Calculated properties

The (101) surface plane of tetragonal Mg5Zn4Al4 (space group #87) (7.6 Å thick film) was studied in GGA-PBEsol, where its surface energy per unit area equals 0.94 J/m^2.
Within r²SCAN, a phosphorus substitutional on selenium (site 1 of 3) in trigonal ZrSn4S7Se3 (space group #156) (on 1 of 9 sublattice sites) (remark: doubtful: it includes the strain energy of another functional's geometry) is found to have a substitution energy E_sub of 2.09 eV.
Within r²SCAN, orthorhombic ordered Hf2Sb0.5As0.5 (space group #63) is found to have a V/N of 20.4 Å³/atom.
A freestanding sheet of monoclinic antimony(III) sulfide (space group #14) (1 monolayer) was studied in HSE06+D3, where its calculated smallest direct gap equals 2.999 eV. In experiments on bulk Sb2S3 (Pnma), the smallest direct gap is 1.72 eV (single crystal, direct, optical absorption).